Computed values

zinc blende gallium monoarsenide, O on the As site (O_As), total magnetic moment 0 μB for q = +1 and 1 μB for q = 0 by HSE06 + one-dimensional multiphonon theory (remark: one charge is never the lowest (negative U); near or past the s-wave limit, so it only shows fast capture; such values missed their lab check badly, and real capture can be far faster) → direct nonradiative multiphonon electron capture cross section at T = 300 K, initial charge state +1 1.4e-12 cm², direct nonradiative multiphonon electron capture cross section at T = 150 K, initial charge state +1 3.4e-12 cm², direct nonradiative multiphonon electron capture cross section at T = 450 K, initial charge state +1 8.2e-13 cm², electron capture coefficient Cn at 300 K by direct multiphonon capture, initial charge state +1 6.6e-05 cm³/s, local Arrhenius activation energy of the electron-capture cross-section σn at about 300 K, trap charge +1 before capture -0.03 eV
2H-WS2 (space group P63/mmc), C on S's site, net spin 0 μB at charge 0 and 1 μB at charge -1 by HSE06 + one-dimensional multiphonon theory (remark: from an extrapolated curve; other routes probably dominate; such values missed their lab check badly, and real capture can be far faster) → direct nonradiative multiphonon electron capture cross section at T = 300 K, initial charge state 0 2e-24 cm², direct nonradiative multiphonon electron capture cross section at T = 450 K, initial charge state 0 5e-22 cm², electron capture coefficient Cn at 300 K by direct multiphonon capture, initial charge state 0 3.3e-17 cm³/s, direct multiphonon-emission cross section for valence-band hole capture at 300 K, q = -1 8e-18 cm², direct multiphonon-emission cross section for valence-band hole capture at 150 K, q = -1 1.6e-18 cm², direct multiphonon-emission cross section for valence-band hole capture at 450 K, q = -1 3.8e-17 cm²
cubic zinc monoselenide, Se antisite on the Zn site (Se_Zn), total magnetic moment 1 μB for q = +1 and 0 μB for q = 0 by r2SCAN + one-dimensional multiphonon theory with HSE06 coupling (remark: such values missed their lab check badly, and real capture can be far faster) → direct multiphonon-emission cross section for valence-band hole capture at 300 K, q = 0 7.5e-15 cm²
wurtzite AlN (space group P63mc), Mg on Al's site next to a vacancy of Al, net spin 2 μB at charge +2 and 1 μB at charge +1, in a metastable form at charge +1 by HISS + one-dimensional multiphonon theory with HSE06 coupling (remark: the same atoms are lower as another defect; one charge is never the lowest (negative U); from an extrapolated curve; such values missed their lab check badly, and real capture can be far faster) → direct multiphonon-emission cross section for valence-band hole capture at 300 K, q = +1 2.3e-18 cm²
beta-Ga2O3 (space group C2/m), F on O's site next to a vacancy of Ga, on the Ga site with 4 O neighbours at a mean 1.84 Å and the O site with 3 Ga neighbours at a mean 1.91 Å, net spin 3 μB at charge +1 and 2 μB at charge 0, in a metastable form at charge 0 by DD-r2SCAN + one-dimensional multiphonon theory with HSE06 coupling (remark: the spin is unsure; the host also self-traps holes; from an extrapolated curve; other routes probably dominate; such values missed their lab check badly, and real capture can be far faster) → direct multiphonon-emission cross section for valence-band hole capture at 300 K, q = 0 1.5e-18 cm²
rock salt magnesium monoxide, Pd on the Mg site (Pd_Mg), total magnetic moment 1 μB for q = +1 and 2 μB for q = 0 by HSE06 + one-dimensional multiphonon theory (remark: from an extrapolated curve; other routes probably dominate; such values missed their lab check badly, and real capture can be far faster) → direct multiphonon-emission cross section for valence-band hole capture at 300 K, q = 0 1.7e-20 cm², direct multiphonon-emission cross section for valence-band hole capture at 150 K, q = 0 2e-20 cm², direct multiphonon-emission cross section for valence-band hole capture at 450 K, q = 0 2e-20 cm², Cp (300 K, direct multiphonon capture, defect charge q = 0 before capture) 1.4e-13 cm³/s, Ea of the hole-capture cross-section σp(T) around 300 K (initial charge state q = 0) 0.00 eV
α-aluminum(III) oxide (space group #167), C–vacancy defect pair (C_Al–v_O), M_tot = 0 μ_B at q = +3, M_tot = 1 μ_B at q = +2, metastable state at q = +2 by HISS + one-dimensional multiphonon theory with HSE06 coupling (remark: it has rearranged away from the named sites; one charge is never the lowest (negative U); an unsure charge correction; from an extrapolated curve; other routes probably dominate; such values missed their lab check badly, and real capture can be far faster) → direct nonradiative multiphonon electron capture cross section at T = 300 K, initial charge state +3 1.6e-21 cm²
indium gallium zinc oxide (space group #10), Li–N defect pair (Li_Zn–N_O), cation-ordered structure, O site coordinated by 2 Ga + 2 Zn (mean distance 2.03 Å), total magnetic moment 1 μB for q = +1 and 0 μB for q = 0 by r2SCAN + one-dimensional multiphonon theory with HSE06 coupling (remark: one charge is never the lowest (negative U); the spin is unsure; from an extrapolated curve; such values missed their lab check badly, and real capture can be far faster) → direct multiphonon-emission cross section for valence-band hole capture at 300 K, q = 0 3.5e-15 cm²
alpha-germanium, Ga–S defect pair (Ga_Ge–S_Ge), total magnetic moment 1 μB for q = 0 and 0 μB for q = -1 by HSE06 + one-dimensional multiphonon theory (remark: it has rearranged away from the named sites; one vibration describes it poorly; such values missed their lab check badly, and real capture can be far faster) → direct nonradiative multiphonon electron capture cross section at T = 300 K, initial charge state 0 2.5e-15 cm², direct nonradiative multiphonon electron capture cross section at T = 150 K, initial charge state 0 4.1e-16 cm², direct nonradiative multiphonon electron capture cross section at T = 450 K, initial charge state 0 4e-15 cm², electron capture coefficient Cn at 300 K by direct multiphonon capture, initial charge state 0 6.4e-08 cm³/s, local Arrhenius activation energy of the electron-capture cross-section σn at about 300 K, trap charge 0 before capture 0.04 eV
4H-carborundum, Ti–vacancy defect pair (Ti_Si–v_Si), at the h site of Si and the k site of Si, spin moment 2 μB in charge state -2 and 1 μB in charge state -3 by r2SCAN + one-dimensional multiphonon theory with HSE06 coupling (remark: from an extrapolated curve; such values missed their lab check badly, and real capture can be far faster) → direct nonradiative multiphonon electron capture cross section at T = 300 K, initial charge state -2 1.6e-19 cm²
monoclinic zirconium(IV) oxide (space group #14), C interstitial (C_i), M_tot = 1 μ_B at q = -1, M_tot = 0 μ_B at q = -2, metastable state at q = -2 by HSE06 + one-dimensional multiphonon theory (remark: one charge is never the lowest (negative U); such values missed their lab check badly, and real capture can be far faster) → direct nonradiative multiphonon electron capture cross section at T = 300 K, initial charge state -1 1.1e-17 cm², direct nonradiative multiphonon electron capture cross section at T = 150 K, initial charge state -1 2.5e-18 cm², direct nonradiative multiphonon electron capture cross section at T = 450 K, initial charge state -1 2.4e-17 cm², electron capture coefficient Cn at 300 K by direct multiphonon capture, initial charge state -1 7.7e-11 cm³/s, local Arrhenius activation energy of the electron-capture cross-section σn at about 300 K, trap charge -1 before capture 0.05 eV
zinc blende indium monophosphide (space group #216), Cr on the In site (Cr_In), total magnetic moment 3 μB for q = 0 and 4 μB for q = -1 by HISS + one-dimensional multiphonon theory with HSE06 coupling (remark: from an extrapolated curve; other routes probably dominate; such values missed their lab check badly, and real capture can be far faster) → direct multiphonon-emission cross section for valence-band hole capture at 300 K, q = -1 1.9e-17 cm²
rutile germanium(IV) oxide (space group #136), Ta on the Ge site (Ta_Ge), total magnetic moment 0 μB for q = +1 and 1 μB for q = 0 by r2SCAN + one-dimensional multiphonon theory with HSE06 coupling (remark: one charge would lose its carrier to a band; other routes probably dominate; such values missed their lab check badly, and real capture can be far faster) → direct nonradiative multiphonon electron capture cross section at T = 300 K, initial charge state +1 2.2e-20 cm²
wurtzite ZnO (space group P63mc), Re on Zn's site, net spin 2 μB at charge +3 and 3 μB at charge +2 by HISS + one-dimensional multiphonon theory with HSE06 coupling (remark: from an extrapolated curve; near or past the s-wave limit, so it only shows fast capture; such values missed their lab check badly, and real capture can be far faster) → direct nonradiative multiphonon electron capture cross section at T = 300 K, initial charge state +3 9.2e-13 cm²
diamond (carbon), S–H defect pair (S_C–H_i), total magnetic moment 1 μB for q = 0 and 0 μB for q = -1 by HISS + one-dimensional multiphonon theory with HSE06 coupling (remark: such values missed their lab check badly, and real capture can be far faster) → direct nonradiative multiphonon electron capture cross section at T = 300 K, initial charge state 0 1.3e-15 cm²
zinc blende aluminium arsenide, Al antisite on the As site (Al_As), total magnetic moment 2 μB for q = 0 and 1 μB for q = -1 by HISS + one-dimensional multiphonon theory with HSE06 coupling (remark: from an extrapolated curve; other routes probably dominate; such values missed their lab check badly, and real capture can be far faster) → direct nonradiative multiphonon electron capture cross section at T = 300 K, initial charge state 0 1.5e-20 cm²